3C-SiC (F-43m), Al-C pair (Al_Si–C_Si), 3C polytype, charge -1, Cs symmetry, atom: the defect's C, with 4 C as neighbours by r²SCAN => on-site force constant along the stiffest axis (all other atoms fixed) 22.6 eV/Å², on-site IFC (intermediate axis, other atoms fixed) 20.1 eV/Å², on-site IFC (softest axis, other atoms fixed) 19.8 eV/Å²